DFT results

Formula, Case, Theory, Remark, Result
SO2 over a complete fcc-hollow H adlayer on Ru(0001), "undissociated, 0.99 molecules/nm²", rev-vdW-DF2, a bond of the surface opens, shortest bond from adsorbate S to surface Ru 2.32 Å
MeSH adsorbed on bare RuO2(110), "undissociated, 0.85 molecules/nm²", vdW-DF2, "at best metastable, as a reacted form is lower in r2SCAN+rVV10", shortest bond from adsorbate S to surface Ru 2.53 Å
C2H5SH adsorbed on the clean RuAl(110) surface, "undissociated, 1.00 molecules/nm²", r²SCAN+rVV10, "at best metastable, as a reacted form is lower in r2SCAN+rVV10", shortest bond from adsorbate S to surface Ru 2.29 Å; largest change in S-C bond length on adsorption 0.020 Å; largest change in S-H bond length on adsorption 0.019 Å